Simulation summary

formula	symmetry	functional	result
Ti₃AgZn₄ intermetallic	Pmmm	r²SCAN	average QTAIM charge of Ti 1.10 e; average QTAIM charge of Ag -0.45 e; average QTAIM charge of Zn -0.71 e
KMnAlO4	P2/m	r2SCAN+U	average QTAIM charge of K 0.87 e; average QTAIM charge of Mn 1.98 e; average QTAIM charge of Al 2.58 e; average QTAIM charge of O -1.36 e
Chevrel-type NpMo₆Se₈	-	r²SCAN	average QTAIM charge of Np 1.84 e; average QTAIM charge of Mo 0.82 e; average QTAIM charge of Se -0.84 e
EuCo₂Si₂ (europium cobalt silicide)	I4/mmm	r²SCAN	average QTAIM charge of Eu 1.36 e; average QTAIM charge of Co -0.57 e; average QTAIM charge of Si -0.11 e